formula & system & theory & remark & A$_{iso}$(⁶⁹Ga) [MHz] & ⁶⁹Ga hyperfine tensor principal component with the smallest absolute value [MHz] & gallium-69 principal hyperfine parameter A of intermediate magnitude [MHz] & ⁶⁹Ga HFC tensor principal value of greatest magnitude [MHz] \\
\hline
amorphous indium gallium oxide with an atomic In:Ga ratio of 1:5 & Ga atom (neighbours O at 1.76, 1.83, 1.85 and 1.90 Å; nearest metal Ga at 2.97 Å; 4.24 Å from the defect) at an O vacancy (charge +1; the missing O was bonded to 1 In and 2 Ga; nearest metals Ga at 2.1 Å, In at 2.1 Å, Ga at 2.6 Å, Ga at 2.9 Å and Ga at 3.4 Å) & HSE06 on r2SCAN geometries & not checked against measurements; a learned potential made the glass; it may ionize in a larger cell; this method's Ga and In couplings were 30 to 70% too small in two measured radicals; the isotropic part lacks core polarization; this form is never the stable one in HSE06 & 160 & 154 & 155 & 171 \\